First-principles data

* amorphous InGaZnO4 with a low mass density of 5.24 g cm⁻³, Zn atom (bonded to 4 O; 2.76 Å from the defect) at an O vacancy (charge 0; the missing O was bonded to 3 In and 1 Zn; nearest metals In at 1.5 Å, In at 2.0 Å, Zn at 2.8 Å, In at 2.8 Å and In at 3.3 Å): HSE06 on r2SCAN geometries (remark: such values missed their lab check; a learned potential made the glass) nuclear quadrupole coupling constant C_Q of ⁶⁷Zn 27.4 MHz
* SiO2 (amorphous, Si-CH3 coverage 4.1 nm⁻²), C atom (in a molecule with no bond to the surface; bonded to H and 2 N) of intact adsorbed imidazole, coverage 0.69 per nm²: HSE06 ΔSCF on r2SCAN+rVV10 geometries (remark: not checked against measurements; one small patch, and a learned potential made the glass) core-level C 1s binding-energy shift (relative to C bonded to H and 2 N in gaseous imidazole) -1.41 eV
* Mo(110) surface carrying 4.8 adsorbed hydrogen atoms per nm², with no termination before adsorption, 0.84 nm² cell: rev-vdW-DF2//r2SCAN+rVV10 (remark: r2SCAN+rVV10 missed its lab check on level shifts) Φ 4.80 eV, work function shift with respect to the unmodified surface 0.02 eV
* surface reaction CCHCH2CO* + O* ⟶ CCHCHCO* + OH* on the Ru(0001) slab: rev-vdW-DF2 C-H separation at the saddle point for the dissociating bond 1.43 Å, length of the forming H-O bond in the transition state 1.23 Å, magnitude of the imaginary frequency at the transition state in the rigid-slab approximation 1515 1/cm, net adsorbate charge at the transition state from Bader analysis -1.61 e, zero-point energy correction to the forward activation energy -0.16 eV
* m-HfO2, Br incorporated on the O sublattice (Br_{O}), on the O site with 3 Hf neighbours at a mean 2.08 Å, net spin 0 μB at charge +3 and 1 μB at charge +2: DFT-r2SCAN (remark: it has rearranged away from the named sites; one charge is never the lowest (negative U); the host also self-traps holes; such barriers missed their lab check, and real ones can be far lower) classical activation energy for hole capture at charge +2, from the CC diagram 0.35 eV